Calculated properties

| Compound | Space group | System | Theory | Remark | Result |
|---|---|---|---|---|---|
| hydroxylated anatase TiO₂(001) with 4.7 terminal OH/nm² | - | reaction O-H* + AlCl3 → O-AlCl2* + HCl (first ligand exchange), A = 1.28 nm² per surface cell | transition-state theory on rev-vdW-DF2//r2SCAN+rVV10 | r2SCAN+rVV10 missed its lab check on barriers; this method's largest rise lies between other states | log10 of the rate constant of crossing the barrier in s⁻¹ (from the adsorbed state, 100 °C) 2.6; log10 of the rate constant of crossing the barrier in s⁻¹ (from the adsorbed state, 200 °C) 4.7; log10 of the rate constant of crossing the barrier in s⁻¹ (from the adsorbed state, 300 °C) 6.0; log10 of the rate constant of crossing the barrier in s⁻¹ (from the adsorbed state, 400 °C) 7.0 |
| thermal ALD of Pt on Pt(111) using Pt(CH₃)₂(CO)₂ and (CH₃)₂NNH₂ | - | doses: 10 Pa for 2 s then 100 Pa for 10 s, with 5 s purges | a mean-field microkinetic model on rev-vdW-DF2 (worse than guessing on published processes) | this model missed its lab check; the model has no sink for the precursor's carbon, so any that stays limits growth; saturation is unsure, as dense layers rebuild the surface; no growth of Pt, with solid C favoured; that may be false, as this functional puts deposition too far uphill | net Pt growth per cycle (100 °C) 0.00 atoms/nm²; net Pt growth per cycle (200 °C) 0.015 atoms/nm² |
| zinc-blende gallium(III) antimonide | F4̄3m | substitutional Te on the Sb site, charge +1, atom: Ga with 3 Sb at 2.64 to 2.65 Å and 1 Te at 2.76 Å, 2.8 Å from the defect | r2SCAN ΔSCF | such values missed their lab check, which had only other elements; one k-point can split like atoms by about 0.3 eV | core-level Ga 2p binding-energy shift (relative to the perfect crystal) 0.47 eV; initial-state part of the Ga 2p shift (relative to the perfect crystal) 0.43 eV; final-state (screening) part of the Ga 2p shift (relative to the perfect crystal) 0.04 eV |
| carbon (C) | Fd3̄m | pair made of a substitutional S atom and a substitutional B atom, net charge 0, electron spin 1/2, roughly Cs local symmetry | PBEsol on HSE06 geometries | - | net spin on all the B atoms 0.01 electrons; net spin on all the C atoms 0.69 electrons; net spin on all the S atoms 0.30 electrons |
| interfacial Si at coincident Ir(111)/Ti(0001) | - | one impurity atom per 1.02 nm², near-coincidence match of 16:13 surface cells, in-plane rotation 13.9°, misfit accommodated by straining the titanium 2.7% and 2.7% | DFT (r2SCAN) | this method missed its lab check; an idealized interface, with no sites tried inside the Ti; the interface's composition is only metastable; a lower structure may exist; the conductor would break within itself first | Rice-Wang change in the work of separation per solute atom (negative if embrittling) (solute on the Ti fracture surface) 0.27 eV; change in the work of separation per area (solute on the Ti fracture surface) 0.04 J/m² |
| a single Ni adatom on Fe(100) | - | - | RPBE | - | energy change on exchange with a surface atom 0.153 eV |
| (Y, Li) co-doped rutile TiO₂ (1 Ti-site Y and 1 interstitial Li in 16 f.u.) | - | lowest-energy configuration in the search, zero-stress geometry, symmetry P1, a ≤ b along the parent rutile axes | r2SCAN+rVV10 | not checked against measurements; the rutile cell can't hold a distortion that may lower it; undoped rutile TiO2 comes out much too soft; includes local shifts around the defects | mean polar displacement of Ti along a 0.011 Å; mean polar displacement of Ti along b 0.015 Å; mean polar displacement of Ti along c 0.008 Å; ionic polarization from formal charges 4.1 μC/cm² |
| zinc blende Zn0.67Mg0.33O with Y on 12.5% of the cation sites and compensating vacancies on 6.25% of the cation sites | - | stress-free, one quasi-random Zn23Mg16Y6O48 cell | r2SCAN+rVV10 | - | volume per cation site 24.05 Å³ |